Simulation summary

AlN (space group P63mc), Ca substituting for Al at an a-type threading edge dislocation (TED), Burgers vector 1/3⟨11-20⟩, line along [0001], glide plane (1-100), core structure: 4 ring, one defect per 10.0 Å of line | dielectric-dependent r2SCAN hybrid on r2SCAN geometries (remark: the same calculation in r2SCAN missed its lab check in Si; the clean core has a lower form, which was corrected for) | binding energy to the dislocation in charge state -1 (positive = attractive): 3.94 eV
AlSb (space group F-43m), Ge on Al's site at the Al core of the 30° Shockley partial, Burgers vector 1/6⟨112⟩, line along ⟨110⟩, glide plane (111), core structure: glide set, with its core atoms paired along the line, one defect per 17.5 Å of line | DFT (r2SCAN) (remark: this method missed its lab check in Si; includes the potential of a charged line, which depends on the cell) | binding energy to the dislocation in charge state +1 (positive = attractive): 0.92 eV
GaN (space group P63mc), interstitial Be at the threading mixed (a+c) dislocation, Burgers vector 1/3⟨11-23⟩, line along [0001], glide plane (1-100), lowest core structure found, one defect per 10.4 Å of line | HSE06 on r2SCAN geometries (remark: the same calculation in r2SCAN missed its lab check in Si; may not be converged with the cell's size) | binding energy to the dislocation in charge state +2 (positive = attractive): 3.64 eV
Si (space group Fd-3m), Na interstitial at the 90° Shockley partial dislocation, Burgers vector 1/6⟨112⟩, line along ⟨110⟩, glide plane (111), core structure: glide set, with the double-period reconstruction, one defect per 15.4 Å of line | DFT (r2SCAN) (remark: this method missed its lab check) | binding energy to the dislocation in charge state +1 (positive = attractive): 1.33 eV
AsGa (space group F-43m), O interstitial at the As-core Lomer dislocation, Burgers vector 1/2⟨110⟩, line along ⟨110⟩, glide plane (001), core structure: 5/7 ring, one defect per 16.0 Å of line | HSE06 on r2SCAN geometries (remark: the same calculation in r2SCAN missed its lab check in Si; may be much too strong, as the cell's other dislocations add to the shear; includes the potential of a charged line, which depends on the cell; the crystal between the cell's cores is strongly sheared) | dislocation binding energy for a Fermi level 0.28 eV above the valence band maximum, positive if attractive: 1.39 eV | dislocation binding energy for a Fermi level 0.69 eV above the valence band maximum, positive if attractive: 1.65 eV
Nb (space group Im-3m), Nb-site Ta impurity at the mixed dislocation (b = 1/2⟨111⟩, character angle 71°), Burgers vector 1/2⟨111⟩, line along ⟨111⟩, glide plane (110), one defect per 8.5 Å of line | DFT (PBEsol) (remark: the same calculation in r2SCAN missed its lab check in other metals; only the best place tried, as it's hardly bound or is repelled) | binding energy to the dislocation (positive = attractive): -0.01 eV
Pt (space group Fm-3m), interstitial S at the dislocation whose line lies at 60° to its 1/2⟨110⟩ Burgers vector, Burgers vector 1/2⟨110⟩, line along ⟨110⟩, glide plane (111), one defect per 8.3 Å of line | DFT (PBEsol) (remark: the same calculation in r2SCAN missed its lab check in other metals) | binding energy to the dislocation (positive = attractive): 3.32 eV
GaP (space group F-43m), substitutional Si on the Ga site at the Ga-core 90° Shockley partial, Burgers vector 1/6⟨112⟩, line along ⟨110⟩, glide plane (111), core structure: glide set, with the double-period reconstruction, one defect per 15.4 Å of line | DFT (r2SCAN) (remark: this method missed its lab check in Si; includes the potential of a charged line, which depends on the cell) | binding energy to the dislocation in charge state +1 (positive = attractive): 0.75 eV
Zr (space group P63/mmc), Zn substituting for Zr at an ⟨a⟩-type edge dislocation on the prismatic plane, Burgers vector 1/3⟨11-20⟩, line along [0001], glide plane (1-100), one defect per 10.2 Å of line | RPBE on PBEsol geometries (remark: the same calculation in r2SCAN missed its lab check in other metals) | binding energy to the dislocation (positive = attractive): 0.62 eV
Al (space group Fm-3m), Al-site Rh impurity at the 60° dislocation (b = 1/2⟨110⟩), Burgers vector 1/2⟨110⟩, line along ⟨110⟩, glide plane (111), one defect per 8.5 Å of line | DFT (PBEsol) (remark: the same calculation in r2SCAN missed its lab check) | binding energy to the dislocation (positive = attractive): 0.27 eV
GaSb (space group F-43m), Zn interstitial at the Ga-core 90° Shockley partial dislocation, Burgers vector 1/6⟨112⟩, line along ⟨110⟩, glide plane (111), core structure: glide set, with the double-period reconstruction, one defect per 17.3 Å of line | DFT (r2SCAN) (remark: this method missed its lab check in Si) | dislocation binding energy for a Fermi level 0.07 eV above the valence band maximum, positive if attractive: 0.95 eV | dislocation binding energy for a Fermi level 0.37 eV above the valence band maximum, positive if attractive: 0.72 eV
Ge (space group Fd-3m), Ag on Ge's site at the 90° Shockley partial, Burgers vector 1/6⟨112⟩, line along ⟨110⟩, glide plane (111), core structure: glide set, with the single-period reconstruction, one defect per 16.1 Å of line | DFT (r2SCAN) (remark: this method missed its lab check in Si) | dislocation binding energy for a Fermi level 0.02 eV above the valence band maximum, positive if attractive: 1.33 eV | dislocation binding energy for a Fermi level 0.25 eV above the valence band maximum, positive if attractive: 1.36 eV
AlAs (space group F-43m), B on Al's site at the As core of the perfect 60° dislocation, Burgers vector 1/2⟨110⟩, line along ⟨110⟩, glide plane (111), core structure: glide set, with a 5/7 ring and a single period, one defect per 16.1 Å of line | HSE06 on r2SCAN geometries (remark: the same calculation in r2SCAN missed its lab check in Si) | dislocation binding energy for a Fermi level 0.65 eV above the valence band maximum, positive if attractive: 1.32 eV | dislocation binding energy for a Fermi level 1.65 eV above the valence band maximum, positive if attractive: 0.61 eV
InP (space group F-43m), In-site Ni at the 30° P-core Shockley partial, Burgers vector 1/6⟨112⟩, line along ⟨110⟩, glide plane (111), core structure: glide set, with its core atoms paired along the line, one defect per 16.7 Å of line | dielectric-dependent r2SCAN hybrid on r2SCAN geometries (remark: the same calculation in r2SCAN missed its lab check in Si; includes the potential of a charged line, which depends on the cell) | binding energy to the dislocation in charge state -1 (positive = attractive): 0.47 eV
Ag (space group Fm-3m), Os solute substituting for Ag at the edge dislocation with Burgers vector 1/2⟨110⟩, Burgers vector 1/2⟨110⟩, line along ⟨112⟩, glide plane (111), one defect per 9.9 Å of line | r2SCAN on PBEsol geometries (remark: this method missed its lab check) | binding energy to the dislocation (positive = attractive): 0.00 eV
CSi (space group P63mc), N substituting for Si at the C-core basal-plane 90° Shockley partial, 4H polytype, Burgers vector 1/3⟨1-100⟩, line along ⟨11-20⟩, glide plane (0001), core structure: glide set, with the single-period reconstruction, one defect per 12.3 Å of line | HSE06 on r2SCAN geometries (remark: the same calculation in r2SCAN missed its lab check in Si) | dislocation binding energy for a Fermi level 0.51 eV above the valence band maximum, positive if attractive: 1.99 eV | dislocation binding energy for a Fermi level 2.61 eV above the valence band maximum, positive if attractive: 2.20 eV